DFT results

[r2SCAN meta-GGA] MgVRuRh in F-43m, 99Ru Mössbauer spectrum: Ru IS vs. Ru metal = -0.17 mm/s, Ru quadrupole coupling constant = 0.00 mm/s